Crystal  Space group  System  Theory  Remark  Result
amorphous GeS2  -  one Kr atom  r2SCAN+rVV10  not checked against measurements; a learned potential made the glass; in some cells what the saddle joins is unconfirmed, or the barrier is only a lower bound for its path  barrier to permeation (highest point of the easiest path through the glass, relative to the free gas, median over 5 cells) 0.67 eV; barrier to permeation with zero-point energy (highest point of the easiest path through the glass, relative to the free gas, median over 5 cells) 0.68 eV; barrier to diffusion (highest point of the easiest path through the glass, relative to the lowest site, median over 5 cells) 0.99 eV; barrier to diffusion with zero-point energy (highest point of the easiest path through the glass, relative to the lowest site, median over 5 cells) 1.00 eV
4H-silicon carbide  -  interstitial C paired with a vanadium-for-Si substitution, 4H polytype, charge +2, Cs symmetry, local vibrational mode: the 2nd highest of 3 found about its light atoms, mostly of atoms other than the defect's C, in a phonon gap  r2SCAN meta-GGA  its lab check passed, but had no case like this; further local modes may be missing  harmonic wavenumber 719 cm-1; harmonic wavenumber (¹³C in place of ¹²C at a C 1.47 Å from the defect's C) 702 cm-1
normal Si-O bond close to the Si(001)/HfO$_2$ interface  -  0.4 Å into the Si from interface 1, the upper (001) face of Si against HfO2, total charge 0, reaction: among the atoms of Si-O + HF, a step that breaks Si-O, Hf-O, O-Hf, O-H, Hf-F, Hf-O, O-Hf, Hf-O and Hf-F and forms Si-F, O-H, O-Hf, O-Hf, Hf-O, Hf-O and O-Hf  RPBE  one path at one site in one model; a more direct path may be much lower; may include a change elsewhere in the stack; not checked against measurements  forward barrier 2.16 eV; reverse barrier 0.22 eV
a free-standing (010) film of 6 cation layers cut from monoclinic (P21/c) ZrO2  -  at +3% biaxial strain, bare  r2SCAN+rVV10  not checked against measurements  polar displacement of the cations relative to the anions in the film's middle (in-plane magnitude) 0.102 Å
the reaction SiH3N(CH3)2* → N(CH3)2* + SiH3* on Si-terminated TaSi2(10-12) precovered with 7.9 CH3O per nm²  -  1.53 nm² cell  harmonic transition-state theory on rev-vdW-DF2  this method missed its lab check on clean surfaces' barriers; the layer has a lower arrangement that the search missed; the surface itself rearranges; counts from the reactant's rearranged layer; the top may be too high, as its layer is in a higher form than the reactant's; the search may have missed a lower arrangement of the layer; may include a further rebuilding of the surface; only an estimate, as no saddle converged; may be too fast, as any rise to the separated fragments isn't counted  log10 of the reaction probability per collision from the gas (300 °C, if the layer doesn't block it) -15.8
wurtzite aluminum nitride  P6$_3$mc  point defect Ta$_{Al}$, charge -1, spin 3/2, about Cs symmetry, nucleus: Al with 4 N at 1.85 to 1.91 Å, 5.25 Å from the atom with the most spin  DD-PBE0 on HSE06 geometries  sensitive to the k-mesh; the isotropic part lacks core polarization  isotropic ²⁷Al hyperfine coupling a 15.4 MHz; axial ²⁷Al hyperfine coupling b (A∥ = a + 2b) 0.70 MHz
MoSi$_2$(110) surface step CH$_3$CCH(a) → CH$_2$CCH(a) + H(a) (tetragonal phase, Mo/Si-terminated)  -  -  rev-vdW-DF2  -  C-H distance in the transition state (breaking bond) 1.67 Å; magnitude of the transition state's imaginary frequency (rigid slab) 720 cm-1; net Bader charge on the adsorbate in the transition state -1.90 e; zero-point correction to the forward barrier -0.17 eV
fully NH-covered TiN(111), with NH on the N sites that continue the bulk lattice  -  intact adsorbed OH, coverage 1.08 per nm²  r2SCAN on r2SCAN+rVV10 geometries  an idealized termination; a bond of the surface opens  work function with the adsorbate 2.47 eV